When Ni-terminated δ-Ni₂Si(100) with Ti substituted for one Si atom 3.1 Å below the surface (lattice parameters b < a < c) is calculated with r2SCAN+rVV10 on rescaled rev-vdW-DF2 geometries (remark: the same calculation in rev-vdW-DF2 missed its lab check on pure metals; the clean slab may be magnetic), the Ti_Si defect formation energy with chemical potentials from solid Ti and solid Si is 0.72 eV. When thermal ALD of Al3Ta on Al-terminated Al3Ta(110) from TaCl5, then Al(CH3)2Cl, then H2 (doses: 10 Pa for 2 s then 100 Pa for 10 s then 100 Pa for 10 s, with 5 s purges) is calculated with a mean-field microkinetic model on optB88-vdW//rev-vdW-DF2 (worse than guessing on published processes) (remark: this model missed its lab check; saturation is unsure, as dense layers rebuild the surface; self-limited growth, off the film's composition, with solid TaC favoured; the amount may depend on the film's assumed reach), the net growth per cycle (GPC) of Al at 400 °C is 8.4 atoms/nm² and the net growth per cycle (GPC) of Ta at 400 °C is 5.1 atoms/nm². We ran RPBE on Pt/ZrN(100) (single adatom, bare surface) (no chemical reaction with the support) (remark: the same calculation in r2SCAN+rVV10 missed its lab check) and found that its binding energy relative to the free atom (positive = bound) is 4.38 eV. We ran r2SCAN+rVV10 on trimethylsilyldimethylamine adsorbed on unpassivated copper (111) (coverage 1.14 × 10¹⁴ cm⁻², molecular state) and found that its net charge of the adsorbed species by Bader partitioning is 0.00 e and its change in work function on adsorption (ΔΦ) is -1.37 eV. We ran transition-state theory on optB88-vdW//r2SCAN+rVV10 (no better than guessing on published processes) on the initial uptake of HfCl4 after the inhibitor iodoethane (100 Pa; a layer with a one-molecule gap in each cell wherever it stays) on bare W(110) surface versus an amorphous Si₃N₄ surface with 4.3 NH₂ per nm² and 4.3 NH per nm² (partial pressure of the precursor: 10 Pa) (remark: r2SCAN+rVV10 missed its lab check on sticking probabilities; first steps on ideal surfaces, not a film's selectivity; one patch of a glass that a learned potential made; the slab has a lower form; this approach missed its lab check on selectivity; uptake on Si3N4 may be too high; uptake on W(110) may be too high) and found that its log10 of the relative uptake rate on W(110) versus Si₃N₄ at 150 °C is 0.0 and its log10 of the relative uptake rate on W(110) versus Si₃N₄ at 250 °C is -0.5. We ran rev-vdW-DF2 on an ordered monolayer of the phosphonic acid C18H39O3P (R-PO(OH)2 → RPO3* + H2, R = octadecyl) on bare W(110) substrate (4.72 molecules per square nanometre, with 1 in the computational cell) (remark: not checked against measurements) and found that its SAM formation energy per molecule vs the unfunctionalized surface and gas-phase precursor (negative if exothermic) is -4.89 eV, its grafting energy per unit area from the vapour onto the ungrafted surface (negative = favourable) is -23.1 eV/nm² and its work function of the bare surface is 5.07 eV. When the aqueous cleavage of the Ge-Ge bond of GeH2(GeH3)-GeH3 (a cluster model of germanium) by F⁻ with NH4⁺ (3 more explicit waters, c(etchant) = 1 mol/L, etchant preassembled, direct reaction with no adduct, alternative to the lowest route found) is calculated with LC-ωPBE-D3(BJ)/SMD//B3LYP-D4 (remark: this method missed its lab check; rough, as a constrained structure stands in for a saddle; ωB97M-V's barriers for Ge and SiGe are far above those from measured etch rates), the largest free energy barrier at 25 °C measured from the reactants or any preceding minimum is 179.5 kJ mol⁻¹. We ran RPBE on rescaled r2SCAN geometries on a free-standing (110) slab, 2.23 nm thick, of Mo (Im-3m) (10-layer slab) and found that its g(E_F), electronic density of states per atom at the Fermi level is 0.726 states/(eV atom). We ran r²SCAN on a free-standing (110) slab, 0.73 nm thick, of Au (Fm-3m) (5-layer slab) (remark: not checked against measurements) and found that its excess energy with respect to bulk at 0 K is 0.327 eV per atom and its energy relative to bulk, normalised to the nominal surface area (T = 0 K) is 1.09 J m⁻². We ran DD-PBE0 on HSE06 geometries on a F-on-C substitution neighboring a Si-site vacancy (F_C–V_Si) in 4H-SiC (4H polytype, charge +2, spin 3/2, on the hexagonal site of Si and the quasi-cubic site of C, about Cs symmetry, nucleus: Si with 4 C at 1.84 to 1.89 Å, 1.84 Å from the atom with the most spin, mean of 4 alike) (remark: a state with opposed spins is lower; not HSE06's ground state) and found that its local spin population from Voronoi analysis is 0.013 electrons. We ran HSE06 on a N-on-O substitution neighboring a N-on-O substitution (N_O–N_O) in anatase TiO₂ (I4₁/amd) (energetically preferred configuration in each charge state) (remark: an unsure charge correction; not checked against measurements) and found that its shift of the defect formation energy on +1.5% hydrostatic volume change, q = +2, Fermi level pinned at the valence band maximum is -230 meV, its formation enthalpy change of the defect in charge state +2 with +2% equibiaxial strain in the (001) plane, Fermi energy at the valence-band edge is -213 meV and its E_form(ε = +1%) − E_form(ε = 0), uniaxial σ ∥ [100], q = +2, E_F = E_V, lowest-energy orientation is -125 meV. When e + CFBr → Br + CF+ + 2e (dissociative ionization, gas phase) is calculated with CCSD(T)//ωB97X-D3(BJ), the thermodynamic threshold energy at 0 K is 11.72 eV. We ran HSE06 on r2SCAN geometries on an O atom (neighbours Ga at 1.85 Å (which has 4 O), Ga at 1.85 Å (4 O), Zn at 2.01 Å (3 O); 2.92 Å from the defect) at interstitial H (charge -1; as H on metal; nearest metals Zn at 1.7 Å, In at 2.2 Å, In at 2.2 Å, Ga at 2.9 Å and In at 3.3 Å) in a-InGaZnO₄ at a low density of 4.75 g/cm³ (remark: such values missed their lab check; a learned potential made the glass; usually not the lowest form at this charge; includes a lasting rearrangement of the glass; the sign means little, as η is near 1) and found that its ¹⁷O quadrupolar coupling constant C_Q is 4.52 MHz and its EFG tensor asymmetry is 0.95. We ran r2SCAN + one-dimensional multiphonon theory with HSE06 coupling on an As-on-N substitution (As_N) in wurtzite GaN (M_tot = 1 μ_B at q = +1, M_tot = 0 μ_B at q = 0) (remark: near or past the s-wave limit, so it only shows fast capture; such values missed their lab check badly, and real capture can be far faster) and found that its direct non-radiative multiphonon capture cross-section for holes at 300 K, defect initially in charge state 0 is 9e-15 cm². We ran r²SCAN on an O atom (bonded to 4 In; 3.97 Å from the defect) at an O vacancy holding one H (charge -1; as H on metal; the missing O was bonded to 1 In, 1 Ga and 2 Zn; nearest metals In at 1.4 Å, In at 2.1 Å, In at 2.1 Å, Zn at 3.0 Å and Ga at 3.4 Å) in amorphous In-Ga-Zn oxide (In:Ga:Zn = 4:2:3) (remark: such values missed their lab check; a learned potential made the glass; metals trap two of the electrons, and in HSE06 such forms are almost never as stable as charge +1) and found that its ¹⁷O quadrupolar coupling constant C_Q is 2.35 MHz and its EFG tensor asymmetry is 0.26. We ran r²SCAN on a F-on-O substitution neighboring a Si-site vacancy (F_O–V_Si) in α-quartz SiO₂ (P3₂21) (charge +1, C1 symmetry, local vibrational mode: the highest of 2 found about its light atoms, an asymmetric O-O-Si stretch, in a phonon gap) (remark: its lab check passed, but had no case like this; further local modes may be missing) and found that its harmonic ¹⁶O → ¹⁸O isotope shift for the defect O atom is -21.7 cm^-1. When wurtzite GaN with Gd on 16.7% of the cation sites ((0001) film at -3% biaxial strain, one quasi-random Ga40Gd8N48 cell) is calculated with GGA-PBEsol (remark: not checked against measurements), the lattice parameter a is 3.194 angstrom and the cell parameter c is 5.395 angstrom. We ran rev-vdW-DF2 on the Al_Ir defect 3.5 Å beneath the Si-terminated (011) surface of IrSi (lattice parameters b < a < c) (remark: this method missed its lab check on pure metals; a whole plane shifted sideways, so it may depend on the slab's size) and found that its Al_Ir defect formation energy with chemical potentials from solid Al and solid Ir is 0.28 eV. We ran GGA-PBEsol on rock salt Al0.67Sc0.33N with Mg on 2.08% of the cation sites and Hf on 2.08% of the cation sites (stress-free, one quasi-random Al30Sc16HfMgN48 cell) (remark: the same calculation in r2SCAN+rVV10 missed its lab check) and found that its energy relative to the wurtzite phase is 18.2 meV per formula unit. We ran r²SCAN on Si-substituted Pca2₁ ZrO₂, 3.12% of cation sites (at zero stress, single quasirandom Zr₃₁SiO₆₄ supercell without domain walls, tensor axes: 1 long axis, 3 along P (P = 0 in fluorite)) (remark: not checked against measurements) and found that its piezo coefficient d33 is -2.3 pm/V, its piezo coefficient d31 is -5.5 pm/V, its piezo coefficient d32 is -2.8 pm/V, its piezo coefficient d15 is -7.1 pm/V, its piezo coefficient d24 is 11.0 pm/V and its film piezoelectric modulus d33,f under substrate clamping, along c is -4.51 pm/V. We ran ωB97X-D3(BJ) on gaseous ZnMe(SMe)⁺ (doublet, cation of: (methanethiolato)(methyl)zinc) and found that its Zn–C distance (center to ligand) is 1.917 angstrom, its Zn–S distance is 2.324 angstrom and its C–Zn–S angle is 179 deg. We ran rev-vdW-DF2 on H transfer from N₂H₄* to hfac* to form Hhfac* and NH₂NH* on the Rh(111) surface (Hhfac: hexafluoroacetylacetone (enol), hfac: hexafluoroacetylacetonate) (remark: this method missed its lab check; the saddle has no imaginary mode on a rigid slab; a lower minimum lies just before the saddle; the top lies below the separated reactants or products) and found that its activation energy E_a (reference: reactants adsorbed separately) is -0.12 eV. When a theta-Al₂O₃ (001) slab model (space group C2/m, 4 cation layers, no substrate) (orientation given in the axes of a 11.8 × 2.9 × 5.6 Å cell, both faces clean) is calculated with one-shot HSE06 on r2SCAN+rVV10 orbitals and geometries (remark: not checked against measurements; it may have no barrier to the lower form; only metastable; the k-mesh can miss a band edge), the mean electron affinity χ of the two faces, referenced to the bulk conduction band minimum is 1.96 eV. We ran RPBE//rev-vdW-DF2 on I adatom on Si-terminated NbSi₂(10-12) (remark: the same calculation in rev-vdW-DF2 missed its lab check) and found that its adsorption energy (negative values indicate binding) is -2.25 eV and its formation energy referenced to gas-phase HI and H₂ is -1.22 eV.